Compound  Symmetry  System  Theory  Electron work function [eV]
Hf₄N  P3̄m1  (011̄3) facet  DFT (r2SCAN)  3.71
HfZr₂Si  P4₂/n  (211) facet  DFT (r2SCAN)  4.00
Pt₅Zn₃  Cmmm  (110) facet  DFT (r2SCAN)  5.04
HfZr₂  P6/mmm  (303̄1) facet  DFT (r2SCAN)  3.29
Y₃Cu₂Al₉  Immm  (011) facet  DFT (r2SCAN)  4.12
Mo₃Zn  Pm3̄n  (111) facet  DFT (r2SCAN)  4.05
TaW₂Mo  Pmma  (100) facet  DFT (r2SCAN)  4.69
LiCdZnTe₃  P3̄m1  (112̄2) facet  r2SCAN+rVV10  4.68